DFT results

- titanium niobium germanide Ti2NbGe2 (space group No. 127): r2SCAN meta-GGA real part of the dielectric function at 633 nm 5.0, imaginary permittivity ε″ at 633 nm 19
- Ca3Rh(CN)3 (space group No. 176): HSE06 hybrid DFT calculated direct band gap 1.68 eV, calculated electronic band gap E_g with SOC included 1.29 eV
- Rh2GeBi (space group No. 26): r2SCAN meta-GGA DOS at the Fermi level (SOC included) 0.19 per eV per atom
- C30H24MnN4O8 (space group P-1): r2SCAN+rVV10 nearest-neighbour Mn–O distance 2.15 angstrom
- cesium yttrium titanium selenide CsYTiSe4 (space group No. 11): r2SCAN+rVV10 shifted to the HSE06 gap calculated absorption threshold measured from the band-gap energy 0.15 eV, E_onset (direct absorption, α = 10/μm) 2.83 eV, direct absorption coefficient at 589 nm 0.00 per μm, ideal solar conversion efficiency of a 0.5 micron thick PV cell without phonon-assisted absorption 9.1 %
- intermetallic Co3Ni4Ir2 (space group No. 12): r2SCAN meta-GGA ΔE_f 0.01 eV per atom
- LiUGeO5 (space group No. 15): HSE06 hybrid DFT largest unsigned sphere-projected magnetic moment among uranium sites 0.88 μB
- Sc4COS2 (space group No. 10): r2SCAN meta-GGA reflectance at 450 nm 27 %, reflectance at 550 nm 20 %, reflectance at 633 nm 19 %, reflectance at 650 nm 21 %
- VSe2 (vanadium(IV) selenide) (space group No. 12): r2SCAN+rVV10 maximum ρλ over the transport axes 144 ×10⁻¹⁶ Ω m², spin polarization P of the electric current -12 %
- NbFeB4 (space group P6/mmm): r2SCAN meta-GGA 4d orbital population per Nb atom (occupied states) 4.1, occupied Nb 4d band center relative to the Fermi level -4.54 eV, 3d orbital population per Fe atom (occupied states) 6.7, occupied Fe 3d band center relative to the Fermi level -2.99 eV, 2p orbital population per B atom (occupied states) 2.6, occupied B 2p band center relative to the Fermi level -6.16 eV
- orthorhombic AGS: r2SCAN meta-GGA m_e* 0.19 m0
- calcium bismuth oxide CaBi3O6 (space group No. 148): r2SCAN meta-GGA 6s orbital population per Bi atom (occupied states) 1.7, occupied Bi 6s band center relative to the Fermi level -8.77 eV, 6p orbital population per Bi atom (occupied states) 1.3, occupied Bi 6p band center relative to the Fermi level -4.22 eV, 2p orbital population per O atom (occupied states) 5.0, occupied O 2p band center relative to the Fermi level -2.92 eV
- calcium ruthenium oxide CaRuO4 (space group No. 141): r2SCAN meta-GGA ∂E_g/∂p -10.7 meV/GPa, calculated V(dE_g/dV) 0.81 eV, calculated a_V (lowest direct gap) 0.32 eV, normalized volume derivative of the magnetic moment, (V/M)(dM/dV) 0.08, inverse volume compressibility 75.9 GPa
- intermetallic La4FeSn (space group No. 71): r2SCAN meta-GGA cell volume per atom 30.4 Å³ per atom
- intermetallic Hf2Cu2Be15 (space group No. 166): r2SCAN meta-GGA ε_2^inter(0.5 eV) 54, ε_2^inter(0.75 eV) 45, ε_2^inter(1 eV) 37, ε_2^inter(1.25 eV) 30, ε_2^inter(1.5 eV) 23, ε_2^inter(2 eV) 15
- intermetallic LaMg6Zn4 (space group No. 187): r2SCAN meta-GGA average atomic basin volume of lanthanum from Bader analysis 28.1 Å³, average atomic basin volume of magnesium from Bader analysis 8.1 Å³, average atomic basin volume of zinc from Bader analysis 37.1 Å³